With PET-OMat-S (machine-learned potential), we obtain for Cs₂Al₂As₂S in C2/m, #12 (at 4 GPa) a mean atomic volume of 27 Å³/atom.
Calculations on ZnSiS3 in R-3 with PBEsol+D3(BJ) yield a mean atomic volume of 16 Å³/atom.
With SevenNet-l3i5 (machine-learned potential), we obtain for CaClBr in P2₁/m, #11 a mean atomic volume of 29 Å³/atom.
With HSE06, we obtain for BeIn₂SnAs₂P₂ in C2, #5 (at 2 GPa) a mean atomic volume of 23 Å³/atom.
Calculations on Pb₂HfTiO₆ in Imm2, #44 with r²SCAN yield a mean atomic volume of 14 Å³/atom.
With r²SCAN, we obtain for TiTa₂Ru in F-43m, #216 (at 9 GPa) a mean atomic volume of 16 Å³/atom.
Calculations on LuScS2F2 in Imma with PBEsol yield a mean atomic volume of 14 Å³/atom.
With LDA, we obtain for MgZn₆In in P-6m2, #187 a mean atomic volume of 16 Å³/atom.
With HSE06, we obtain for AlIn₃N₂PAs in P1, #1 (-3% uniaxial strain along [001]) a mean atomic volume of 19 Å³/atom.
With PBEsol, we obtain for LaLuCu₂O₂Te₂ in P4mm, #99 a mean atomic volume of 19 Å³/atom.
With PBEsol, we obtain for K₆O₂Te in P-31m, #162 a mean atomic volume of 34 Å³/atom.
With r²SCAN, we obtain for TiZn in P4/mmm, #123 a mean atomic volume of 15 Å³/atom.